1. scandium gallium aluminum nitride (ScGaAl2N4) (P3m1), 1.5 GPa: WC volume 11.6 Å^3/atom